r²SCAN gives intermetallic V2Ga (#62) a Bader volume averaged over V sites of 12.3 Å^3 and a Bader volume averaged over Ga sites of 17.4 Å^3.
r²SCAN gives CrCoAs (chromium cobalt arsenide) (#62) a Bader volume averaged over Cr sites of 11.1 Å^3, a Bader volume averaged over Co sites of 11.7 Å^3 and a Bader volume averaged over As sites of 17.1 Å^3.